Simulation summary

Formula & Space group & System & Functional & Remark & Result \\
\hline
Sr$_{2}$MgH$_{6}$ & P-3m1 & point defect $\mathrm{Mg_{i}}$, Δμ from equilibrium with the host's decomposition products & r²SCAN with HSE06 band edges & further charges may be stable & defect formation energy with E$_{F}$ halfway between the VBM and CBM -0.35 eV \\
Y3AlO6 & Cmc21 & interstitial Al & r²SCAN with HSE06 band edges & further charges may be stable & no-phonon line energy for hole trapping by the defect in charge state +1 4.03 eV; lattice relaxation energy for hole capture by the +1 charge state 1.30 eV; mean phonon energy of the q → q + 1 hole-capture transition with q = +1 68 meV; lower bound on the Huang–Rhys factor S for hole capture in charge state +1 19.0; classical hole capture barrier (q = +1) 1.44 eV; emission peak energy for radiative hole capture in charge state +1 2.73 eV \\
CuMnInSe$_{3}$ & Cm & - & r²SCAN + spin-orbit coupling & - & m$_{orb}$(Mn) for M ∥ [1 −0.03 0.55] 0.014 μ_B; m$_{orb}$(Mn) for M ∥ [0.09 0 1] 0.012 μ_B \\
Ca2PtGeSi2 & Fmmm & - & r²SCAN & - & asymmetry parameter η of the Si EFG tensor 0.05 \\
MgAu$_{2}$F$_{12}$ & P-4m2 & - & r²SCAN+rVV10 & - & electric field gradient (EFG) V$_{zz}$ at gold nuclei -18.3 ×10²¹ V/m²; asymmetry parameter η of the Au EFG tensor 0.02 \\
Mg$_{3}$Au$_{2}$Ga$_{4}$ & C2/m & - & r²SCAN & - & electric field gradient (EFG) V$_{zz}$ at gold nuclei 28.5 ×10²¹ V/m²; asymmetry parameter η of the Au EFG tensor 0.21; absolute value of eQV_zz/h at the gold nucleus 377 MHz; max. NQR freq. (Au) 190 MHz \\
LaNbSi & P4/nmm & - & r²SCAN & - & intraband plasma frequency 2.76 eV; rms band velocity at the Fermi level 3.78 ×10⁵ m/s; bulk resistivity × electron mean free path 27.1 ×10⁻¹⁶ Ω m²; minimum plasma energy ħω_p 1.75 eV; largest intraband plasma frequency 3.14 eV; resistivity scaling figure of merit ρλ for the best axis 21.3 ×10⁻¹⁶ Ω m² \\
Ca$_{3}$HgI$_{8}$ & R-3m & - & r²SCAN+rVV10 & - & absolute value of eQV_zz/h at the mercury nucleus 1.82 MHz; max. NQR freq. (Hg) 0.933 MHz \\